Computed values

1. AgAu3O4 [P-1], P-1 order with 43% unlike pairs: r²SCAN DOS within ~0.4 eV of E_F 0.365 states/eV per atom, relative energy taking the P-1 atomic ordering with 46% unlike-species pairs as zero 3.391 meV/atom